At the GGA-PBEsol level, SnCaBa2Se2S2 (No. 10) (remark: doubtful: the cell and its end members may not have kept one structure) shows a ΔE_mix vs. P2/m Ba2CaSnSe4 and P2/m Ba2CaSnS4 of 15.80 meV atom⁻¹.